Simulation summary

Task: estimate the HSE06 result for BeZnSeTe [R3m].
Answer: formation energy -0.70 eV per atom

Task: estimate the MS1 result for Cd₄SeSTe₂ [I4̄] (remark: doubtful: it includes the strain energy of another functional's geometry).
Answer: formation energy -0.53 eV per atom